| formula | space group | case | theory | remark | result |
|---|---|---|---|---|---|
| RhSi | Pnma | Fe on Rh's site, rich limits set by the pure elements or spontaneous vacancies, ignoring other compounds | DFT-r2SCAN | not checked against measurements | Fe impurity formation energy in the Rh-rich limit, referenced to bulk Fe 1.42 eV; Fe impurity formation energy in the Si-rich limit, referenced to bulk Fe -0.27 eV |
| freestanding (100)-oriented Hf0.5Zr0.5O2 thin film 6 cation layers thick, cut from the ferroelectric orthorhombic Pca2_1 phase | - | c the polar axis, planes alternately Hf and Zr, 1×2 in-plane supercell, bare, 2 Hf replaced by Dy and 1 missing O per 51 Å² cell, dopants in the middle layers | PBEsol on r²SCAN+rVV10 geometries | not checked against measurements; the doped film is only metastable; includes a rearrangement of a face | solution energy per Dy, taking up bixbyite Dy2O3 and giving off monoclinic HfO2 0.499 eV per Dy |
| bare Al(111) substrate | - | ordered monolayer of the sulfonic acid C8H18O3S (R-SO3H → RSO3* + ½ H2, R = octyl) | r²SCAN+rVV10 on rev-vdW-DF2 geometries | this kind of calculation missed its lab check | surface coverage that minimizes the energy per molecule (out of 3.63, 4.15 and 4.84) 3.63 molecules/nm² |
| aqueous hydrolysis of the Si-O bond of Si(OH)2-O in the ring Si(OH)2O(SiH2O) (a cluster model of strained SiO2) | - | 3 additional explicit water molecules, pure water, associative mechanism | ωB97M-V/C-PCM//B3LYP-D4 | this method missed its lab check; no saddle was found, so a constrained structure stands in for it | G_rel of the 3rd TS (Si-O bond-breaking step, T = 25 °C, zero at isolated reactants) 43.0 kJ mol⁻¹ |
| Y substituting for Hf at the 180° domain wall on (010) in ferroelectric orthorhombic (Pca2_1) Hf0.5Zr0.5O2 | - | in-register polar layers, tetragonal pattern unchanged, c-axis alternating cation layers, biaxial strain -2% normal to the polar axis, defect charge -1, non-polar parent-cell position (0, 0, 0), 1 defect/53 Å² of wall, oxygen not leaving its cation tetrahedron as the wall moves | LDA on r²SCAN+rVV10 geometries | not checked against measurements; the wall slides freely from some places; uncorrected for its images' field, which can attract the wall | ΔE_barrier for the DW to pass the defect, overall, easier direction 0.565 eV; overall activation energy for the domain wall to cross the defect, harder direction 0.572 eV |
| In-Ga-Zn oxide (amorphous, 3:1:2 metal atomic ratio) | - | O atom (bonded to 2 In and 2 Zn; 3.04 Å from the defect) at an O vacancy (charge +2; the missing O was bonded to 2 In and 1 Zn; nearest metals Zn at 2.2 Å, In at 2.6 Å, In at 2.6 Å, Zn at 2.9 Å and In at 3.1 Å) | HSE06 on r²SCAN geometries | such values missed their lab check; a learned potential made the glass | ¹⁷O quadrupolar coupling constant C_Q -1.83 MHz |
| 4H-carborundum | - | pair made of silicon-site magnesium and a silicon-on-carbon antisite defect (Mg_Si–Si_C), 4H polytype, charge +3, spin 1/2, on the quasi-cubic site of C and the quasi-cubic site of Si, about Cs symmetry, nucleus: Mg with 3 C at 2.15 to 2.52 Å and 3 Si at 2.37 to 2.39 Å, part of the defect, 2.37 Å from the atom with the most spin | r²SCAN on HSE06 geometries | the sign means little, as η is near 1 | ²⁵Mg quadrupolar coupling constant C_Q -17.4 MHz |
| O2 on the (0001) face of β-Si3N4 carrying 6.0 Si–H and 6.0 NH per square nanometre | - | non-dissociative adsorption, θ = 0.67 nm⁻² | RPBE-D3//r²SCAN+rVV10 | not checked against measurements; at best metastable, as a reacted form is lower in r2SCAN+rVV10; a bond of the surface opens | adsorption energy (negative if bound) -1.49 eV |